Calculated properties

Q: What does r2SCAN0 give for KLi2P (space group R-3m)?
A: The calculated bandgap energy is 2.21 eV.

Task: estimate the r2SCAN+rVV10 result for Pt1 Ru2 (space group P-62m, hexagonal) (at the lattice parameters of Ru2Ni).
Answer: near-Fermi-level density of states (DOS, window half-width ≈ 0.2 eV) 0.995 states/eV per atom

Task: estimate the AM05 result for Cd2 Se3 Te1 Zn2 (space group Pm, monoclinic).
Answer: E_f -0.46 eV/atom

Q: What does r2SCAN give for CoFI (space group P21/m)?
A: The net spin moment is 1.00 μ_B/atom.